Computed values

According to r2SCAN+rVV10 shifted to the HSE06 gap, AgKSiAs2 in Cmme has a theoretical E_onset − Eg of 0.26 eV, a direct absorption edge (α = 10 μm⁻¹) of 1.99 eV, an absorption coefficient at 589 nm from direct transitions of 19 per μm and a theoretical maximum power conversion efficiency of a 0.5 μm thick solar cell from direct absorption of 23.5 %.
According to r2SCAN, Al2Pd8Te in C2/m has a Bader partial charge averaged over Pd sites of -0.53 e, a Bader partial charge averaged over Al sites of 1.97 e and a Bader partial charge averaged over Te sites of 0.29 e.
According to r2SCAN+rVV10 shifted to the HSE06 gap, C13H13N3O2 in P21 has a direct absorption edge (α = 1 μm⁻¹) of 4.94 eV, a theoretical E_onset − Eg of 0.18 eV, a direct absorption edge (α = 10 μm⁻¹) of 5.18 eV, an absorption coefficient at 589 nm from direct transitions of 0.00 per μm and a theoretical maximum power conversion efficiency of a 0.5 μm thick solar cell from direct absorption of 0.0 %.
According to r2SCAN, IrCoGe4 in P4/mmm has a cobalt electric field gradient (Vzz) of -1.41 ×10²¹ V/m², a Co-site field-gradient asymmetry parameter of 0.00, a Co quadrupolar coupling constant CQ (absolute value) of 14.3 MHz, a highest ν_NQR(Co) of 3.07 MHz, a germanium electric field gradient (Vzz) of 3.92 ×10²¹ V/m² and a Ge-site field-gradient asymmetry parameter of 0.45.
According to r2SCAN+U, Cr4Ac3LaO12 in Pm has an E_f of -3.2 eV atom⁻¹.
At the r2SCAN level, Zn2Ga2Sn in I4/mmm shows a ρλ along the worst axis of 12.6 ×10⁻¹⁶ Ω m².
At the HSE06 level, OsBi6O12 in R-3 shows a theoretical band gap Eg of 0.7 eV.
According to r2SCAN, K2IrTa3O12 in R-3m has a potassium electric field gradient (Vzz) of 0.56 ×10²¹ V/m², a K-site field-gradient asymmetry parameter of 0.00, a K quadrupolar coupling constant CQ (absolute value) of 0.818 MHz, a highest ν_NQR(K) of 0.409 MHz, a tantalum electric field gradient (Vzz) of 19.4 ×10²¹ V/m² and a Ta-site field-gradient asymmetry parameter of 0.05.
According to r2SCAN+rVV10, (NH4)2OsBr6 in I4/mmm has a shortest N–H distance of 1.03 angstrom and a shortest Os–Br distance of 2.46 angstrom.
According to r2SCAN, Ca2CoGa4Ge2 in I4/mmm has an unscreened free-carrier plasma energy ħω_p of 3.17 eV, a smallest eigenvalue of the unscreened plasma frequency tensor of 1.45 eV, a lowest plasmon energy ħω_pl of 14.50 eV, an absorptance averaged over the solar spectrum in the opaque limit of 47 %, a fraction of daylight transmitted by a 10-nm-thick film of 24 % and a bandwidth of hyperbolic dispersion of 0.00 eV.
At the r2SCAN level, SnNi4Zr in F-43m shows a mean Zr Bader volume of 13.1 Å^3, a mean Ni Bader volume of 12.5 Å^3 and a mean Sn Bader volume of 18.0 Å^3.
According to r2SCAN, RhCaGeSi2 in I4mm has a bulk modulus of 104 GPa.
At the r2SCAN level, TaRuZn in Cmcm shows an imaginary dielectric function ε2 (interband only) at 0.5 eV of 16, an imaginary dielectric function ε2 (interband only) at 0.75 eV of 29, an imaginary dielectric function ε2 (interband only) at 1 eV of 23, an imaginary dielectric function ε2 (interband only) at 1.25 eV of 17, an imaginary dielectric function ε2 (interband only) at 1.5 eV of 19 and an imaginary dielectric function ε2 (interband only) at 2 eV of 17.
At the r2SCAN level, CaTlLiF6 in P42nm shows an E_f of -3.0 eV atom⁻¹.
At the r2SCAN level, FeRu6P4 in P-6m2 shows a shortest Ru–P distance of 2.27 angstrom and a shortest Fe–P distance of 2.87 angstrom.
According to r2SCAN+rVV10, AlTe in P-6m2 has a conduction-band effective mass parallel to the ab plane of 0.36 m_e and an electron mass parallel to the c-axis of 1.1 m_e.
At the r2SCAN level, Al4Ir3Rh in I4/mmm shows a reflectance (λ = 450 nm) of 39 %, a reflectance (λ = 550 nm) of 44 %, a reflectance (λ = 633 nm) of 48 % and a reflectance (λ = 650 nm) of 49 %.
According to HSE06, Nb3SI6Br in P3m1 has a theoretical direct band gap of 1.22 eV, a theoretical band gap including spin-orbit coupling of 1.12 eV and a theoretical minimum direct band gap with spin-orbit coupling of 1.12 eV.
According to r2SCAN, IrSr2O4 in I4/mmm (remark: metallic, and in good metals electrons carry most of the heat) has a Pugh's ductility index (B/G) of 2.19, a longitudinal wave velocity of 5.70 km s⁻¹, a shear sound velocity of 3.04 km s⁻¹, an average sound velocity of 3.39 km s⁻¹, a Debye temp. of 421 K and a κL,min of 1.1 W/(m K).
At the r2SCAN level, Sc4NS in C2/m shows a volume-normalized absorption cross section of a small nanosphere in water (400–700 nm) of 26 μm²/μm³ and a volume-normalized absorption cross section of a small nanosphere in water (700–1350 nm) of 6.9 μm²/μm³.
According to r2SCAN, Ga12IrY4 in Im-3m has a DOS at the Fermi level (SOC included) of 0.27 per eV per atom.
According to r2SCAN+SOC, AlCrTa in Imma has a magneto-crystalline anisotropy energy density K_MCA of 5.54 MJ/m³ and a magnetic anisotropy energy (MAE) of 1.6 meV per magnetic atom.
At the r2SCAN level, AlPdZr in Pnma shows a Fermi-level density of states of 0.65 per eV per atom.
At the r2SCAN level, GaCu12Ge3 in P4/mmm shows an E_f of 0.0 eV atom⁻¹.